Calculated properties

an ordered YSc1.5Ga0.5N3(1 0 0) slab [C2/m, #12] (20.6-Å-thick slab) was studied in HISS, where its conduction band minimum below the vacuum level equals 1.8 eV.
a FH2ORb(0 1 0) slab [Pnma, #62] (6.2-Å-thick slab) was studied in BLYP, where its conduction band minimum below the vacuum level equals 1.4 eV.
The (100) surface of YAlN2 [Pna21] (11.9 Å film) was studied in mBEEF, where its conduction band minimum below the vacuum level equals 1.7 eV.
Within DFT (PBEsol), a BeCd2MgTe4(0 1 0) slab [Cm, #8] (8.8-Å-thick slab) is found to have a conduction band minimum below the vacuum level of 3.5 eV.
A (11-20)-cut slab of HfLa2MgO6 (~11 Å thick) was studied in hybrid DFT (HSE06), where its conduction band minimum below the vacuum level equals 1.5 eV.
Within rMS-RPBEl, an Ag2SSe2Sn(0 1 0) slab [Cmc2_1, #36] (7.2-Å-thick slab) is found to have a conduction band minimum below the vacuum level of 4.3 eV.
A nanosheet of Cl2Lu2Pb [R-3m, #166] (1L) was studied in r²SCAN+D3(BJ), where its conduction band minimum below the vacuum level equals 3.3 eV.
Within DFT-LDA, a sheet of AgGaP2Se6 [P-31c] (1 layer) is found to have a conduction band minimum below the vacuum level of 4.7 eV.
Within DFT-LDA, a sheet of CoTeI [C2/m] (1 layer) is found to have a conduction band minimum below the vacuum level of 4.4 eV.
Within DFT (r2SCAN), a CoPSc(0 1 0) slab [Pnma, #62] (7.4-Å-thick slab) is found to have a conduction band minimum below the vacuum level of 3.9 eV.
Within HSE12, an Al2Ge4Sr3(1 1 0) slab [C2/m, #12] (7.9-Å-thick slab) is found to have a conduction band minimum below the vacuum level of 2.8 eV.
Within hybrid DFT (HSE06), the (010) surface of BaO3 [Aea2] (3.6 Å film) is found to have a conduction band minimum below the vacuum level of 1.3 eV.
a LiNaSe2Zn(0 1 0) slab [C2/m, #12] (4.0-Å-thick slab) was studied in HSE12+SOC, where its conduction band minimum below the vacuum level equals 2.3 eV.
Within DFT (r2SCAN), an O6Ta2Zn(1 0 0) slab [Imm2, #44] (11.3-Å-thick slab) is found to have a conduction band minimum below the vacuum level of 3.1 eV.
a KRhSe2(10-10) slab [P-3m1, #164] (6.6-Å-thick slab) was studied in hybrid DFT (HSE06), where its conduction band minimum below the vacuum level equals 3.9 eV.
A nanosheet of Bi4S2Sb2Te7 [P1, #1] (2-layer slab) was studied in DFT-LDA (remark: doubtful), where its conduction band minimum below the vacuum level equals 5.1 eV.
a double perovskite La2LiO6Sb(0 1 0) slab (5.7-Å-thick slab) was studied in hybrid DFT (HSE06), where its conduction band minimum below the vacuum level equals 2.3 eV.
Within DFT (r2SCAN), a BaSe2Zn(0 0 1) slab [Pnma, #62] (22.8-Å-thick slab) is found to have a conduction band minimum below the vacuum level of 3.2 eV.
an ordered Rb0.5Li0.5Br(1 0 0) slab [Immm, #71] (4.3-Å-thick slab) was studied in DFT (PBEsol), where its conduction band minimum below the vacuum level equals 1.7 eV.
The (11-20) surface of CdZn2S3 [R3m] (5.8 Å film) was studied in vdW-DF2, where its conduction band minimum below the vacuum level equals 4.4 eV.
A sheet of PtS2 [Pbca] (4 layers) was studied in rev-vdW-DF2, where its conduction band minimum below the vacuum level equals 4.3 eV.
Neutral Sn on the Pt site (site 1 of 2) in a sheet of Pt3S8Sn (supercell of 36 atoms) was studied in vdW-DF-cx, where its conduction band minimum below the vacuum level equals 4.7 eV.
Within HISS, a (010)-cut slab of AlO3Y (about 11 Å thick, orientation given in the ordered crystal's axes, with selenium in place of the outermost oxygen) is found to have a conduction band minimum below the vacuum level of 4.0 eV.
Within hybrid DFT (HSE06), a Br2Cl4Cs2Zr(1 0 0) slab [C2/m, #12] (12.8-Å-thick slab) is found to have a conduction band minimum below the vacuum level of 2.4 eV.
A sheet of Hf2S3Te was studied in DFT (r2SCAN), where its conduction band minimum below the vacuum level equals 5.0 eV.
an AsBaTl(11-20) slab [P3m1, #156] (11.5-Å-thick slab) was studied in HISS+SOC, where its conduction band minimum below the vacuum level equals 2.8 eV.
Within DFT (PBEsol), the (010) surface of Bi2Te2Se [P21/m] (6.5 Å film) (remark: doubtful: the cell's symmetry or starting geometry may have kept it from a lower structure) is found to have a conduction band minimum below the vacuum level of 4.6 eV.
The (110) surface of PbClBr [Pnma] (3.9 Å film) was studied in DFT (PBEsol), where its conduction band minimum below the vacuum level equals 3.8 eV.
The (10-10) surface of MgZn5Se4Te2 [P31m] (6.2 Å film) was studied in HISS, where its conduction band minimum below the vacuum level equals 3.1 eV.
a BiKO2(1 0 0) slab [C2/c, #15] (9.6-Å-thick slab) was studied in mTASK, where its conduction band minimum below the vacuum level equals 1.4 eV.
Within r²SCAN+rVV10, a nanosheet of OSn [Pca2_1, #29] (1L) is found to have a conduction band minimum below the vacuum level of 2.6 eV. As measured, OSn (P4/nmm) has an electron affinity of 3.8 eV (printed film about 4 nm thick, UPS).
Within DFT (PBEsol), a BaBiSbZn(1 0 0) slab [I4/mmm, #139] (4.5-Å-thick slab) is found to have a conduction band minimum below the vacuum level of 4.0 eV.